Calculated properties

Na2RuO2Cl4 [I4/mmm, #139] by MACE-MPA-0 (machine-learned potential) (remark: without LO-TO splitting) => top zone-centre optical mode 877 cm⁻¹
Y2CuIn [Fm-3m, #225] by HISS (remark: without LO-TO splitting) => top zone-centre optical mode 156 cm⁻¹
Al4NP2Bi [P-4m2, #115] by HSE06 (remark: without LO-TO splitting) => top zone-centre optical mode 495 cm⁻¹
NbSi3CGe3 [Pmm2, #25] by HSE06 (remark: without LO-TO splitting) => top zone-centre optical mode 652 cm⁻¹
W2TiMoTe8 [P-6m2, #187], [11-20] axis strained uniaxially by +1.5% by r2SCAN+rVV10 (remark: without LO-TO splitting) => top zone-centre optical mode 296 cm⁻¹
B3N2P [Imm2], +3.6% biaxial strain in the (100) plane by SOGGA11 (remark: without LO-TO splitting) => top zone-centre optical mode 897 cm⁻¹
YNi3Zn2 [P6/mmm, #191] by SevenNet-l3i5 (machine-learned potential) (remark: without LO-TO splitting) => top zone-centre optical mode 294 cm⁻¹
FeCo2Mg4 [I4/mmm, #139] by MACE-MPA-0 (machine-learned potential) (remark: without LO-TO splitting) => top zone-centre optical mode 281 cm⁻¹
PtGe2 [Pnnm], +2% biaxial strain in the (001) plane by PET-OMAD-S (machine-learned potential) (remark: without LO-TO splitting) => top zone-centre optical mode 232 cm⁻¹
Ba3V2O8 [R-3m] by r²SCAN (remark: without LO-TO splitting) => top zone-centre optical mode 872 cm⁻¹
In4Al4NAs7 [R3m, #160], at 2 GPa by r²SCAN (remark: without LO-TO splitting) => top zone-centre optical mode 717 cm⁻¹
CsRbZnSe [F-43m] by PBEsol+D3(BJ) (remark: without LO-TO splitting) => top zone-centre optical mode 107 cm⁻¹